We ran DFT-PBEsol on the gallium aluminum oxide GaAl3O6 (space group Pm, monoclinic) (+0.8% biaxial strain parallel to (001)) and found that its E_strain is 1.792 meV atom⁻¹ and its half-trace of the in-plane stress tensor (compression negative) is 4.098 GPa.
When KCO2 (space group Pbam, orthorhombic) (applied [010]–[001] shear of +1.5%) is calculated with DFT-PBE, the E_strain is 0.056 meV atom⁻¹ and the shear stress is 0.078 GPa.
When wurtzite cadmium(II) selenide (space group P6_3mc, hexagonal) (-1.5% uniaxial strain parallel to [0001]) is calculated with PBE+D3, the E_strain is 1.189 meV atom⁻¹ and the longitudinal stress in uniaxial tension (+) or compression (−) is -0.769 GPa.
We ran PBE+D3(BJ) on CuSbPCl (space group P3m1, trigonal) (-2.25% biaxial strain parallel to (0001)) and found that its E_strain is 7.218 meV atom⁻¹.
We ran rigid-ion Morse (force field) on GeSi2O6 (space group C2) (-1.5% uniaxial strain along [001]) and found that its E_strain is 0.746 meV atom⁻¹ and its longitudinal stress in uniaxial tension (+) or compression (−) is -1.135 GPa.
We ran rVV10 on tin(II) oxide (space group Pmn2_1, orthorhombic) (-2.4% biaxial strain parallel to (010)) and found that its E_strain is 5.360 meV atom⁻¹ and its half-trace of the in-plane stress tensor (compression negative) is -1.921 GPa.
When TiO2(B) (space group C2/m) (+3% biaxial strain in the (001) plane) is calculated with GFN1-xTB (tight binding), the E_strain is 15.66 meV atom⁻¹ and the half-trace of the in-plane stress tensor (compression negative) is 7.131 GPa.
When Hg2SSe (space group P3m1, trigonal) (+0.5% uniaxial strain parallel to [0001]) is calculated with Stillinger-Weber (force field), the E_strain is 0.143 meV atom⁻¹ and the longitudinal stress in uniaxial tension (+) or compression (−) is 0.335 GPa.